Computed values

Within PET-MAD-S 1.6 (machine-learned potential), intermetallic PtAu4Ag4 (I4/mmm, #139) is found to have an average volume per atom of 17.3 Å³ per atom. Within HISS, PdPtB (palladium platinum boride) (P2/m, #10) is found to have a DOS within ~0.4 eV of EF of 0.189 states/eV per atom. Within CHGNet 0.3.0 (machine-learned potential), HgCu2GeSeTe3 (Cm, #8) (+1.2% biaxial strain in the (001) plane) is found to have an average volume per atom of 28.1 Å³ per atom. YSc3O6 (R-3) was studied in HSE, where its calculated E_gap equals 5.92 eV. Cr4ZrSe8 (chromium zirconium selenide) (P-3m1, #164) (+1.5% biaxial strain in the (0001) plane) was studied in OFR2, where its total magnetic moment per atom equals 0.87 Bohr magnetons per atom. Within SevenNet-l3i5 (machine-learned potential), Zr3GeO (Cmcm) is found to have a bulk elastic modulus of 153 GPa. Within DFT-LDA, LiTaOsSn (F-43m) is found to have an average electron effective mass of 0.41 m_0. Within SevenNet-l3i5 (machine-learned potential), Ta2Cu2C (tantalum copper carbide) (R-3m, #166) (remark: without LO-TO splitting) is found to have a highest phonon wavenumber at q = 0 (without LO–TO splitting) of 595 cm⁻¹.